First-principles data

Ru(0001), with a quarter layer of O in hcp hollows (2×2), surface Ru atom (bonded to 9 Ru, and to F of the adsorbate; 1.2 Å below the adsorbate-free surface's top heavy atom; one of 3 alike) beside reacted ClF3 (split into Cl (on Ru) and 3 × F (on Ru)), coverage 0.99 per nm² by PBEsol ΔSCF on r2SCAN+rVV10 geometries (remark: its lab check passed, but had no case like this; other products may be lower) => core-level Ru 3d5/2 binding energy (from the Fermi level, calibrated to one measured line) 280.07 eV, core-level Ru 3d5/2 binding-energy shift (relative to the substrate's own line) 0.07 eV
p(2×2)-O/Ir(111) (0.25 ML, fcc hollow), Ru atom (in C14H17Ru; bonded to 10 C) of the adsorbed product of the step Ru(EtCp)2 → C14H17Ru* + H* (Ru(EtCp)2 dissociates at a C-H bond of an ethyl's CH3), adsorbed at an areal density of 0.98/nm² by RPBE ΔSCF on r2SCAN+rVV10 geometries (remark: its lab check passed, but had no case like this; its calibration, in a metal, may not carry over; the product may have lower forms; less sure for a transition metal in a compound) => core-level Ru 3d5/2 binding energy (from the Fermi level, calibrated to one measured line) 279.86 eV
bare C54-TiSi2(001), Ru atom (in O4Ru; bonded to 4 O, and to Si and 2 Ti of the surface) of reacted RuO4 (split into O3Ru (on Si and Ti) and O (on Si and Ti)), coverage 0.64 per nm² by PBEsol ΔSCF on r2SCAN+rVV10 geometries (remark: its lab check passed, but had no case like this; the thin slab distorts; the surface is metastable, as it has a lower form; its calibration, in a metal, may not carry over; other products may be lower; less sure for a transition metal in a compound) => core-level Ru 3d5/2 binding energy (from the Fermi level, calibrated to one measured line) 279.66 eV
clean RuAl(110), surface Ru atom (bonded to H, 6 Al and 4 Ru, and to C of the adsorbate; 0.2 Å above the adsorbate-free surface's top heavy atom; one of 2 alike) beside reacted CoCp2 (split into C10H8Co (on Ru) and 2 × H (on Ru)), adsorbed at an areal density of 1.00/nm² by r2SCAN ΔSCF on r2SCAN+rVV10 geometries (remark: its lab check passed, but had no case like this; its calibration, in a metal, may not carry over; other products may be lower) => core-level Ru 3d5/2 binding energy (from the Fermi level, calibrated to one measured line) 279.12 eV